Computed values

* V (space group Im-3m, #229), tensile loading in the [100] direction, uniaxial stress state: r2SCAN (remark: past the first instability in r2SCAN) d(V–V) (most elongated V–V bond, tensile strain ε = 7.5%) 3.206 Å, d(V–V) (most elongated V–V bond, tensile strain ε = 10%) 3.281 Å, d(V–V) (most elongated V–V bond, tensile strain ε = 12.5%) 3.355 Å, d(V–V) (most elongated V–V bond, tensile strain ε = 15%) 3.430 Å, d(V–V) (most elongated V–V bond, tensile strain ε = 17.5%) 3.504 Å, d(V–V) (most elongated V–V bond, tensile strain ε = 18.8%) 3.542 Å